Simulation summary

* Tl2ZnVF6 [Fm-3m]: r²SCAN+U average Bader volume of Tl 24.4 Å3, average Bader volume of Zn 8.4 Å3, average Bader volume of V 10.1 Å3, average Bader volume of F 12.7 Å3
* yttrium scandium tantalum germanide (YScTa₂Ge₂) [P4mm]: r2SCAN D(EF) with spin-orbit interaction 0.37 per eV per atom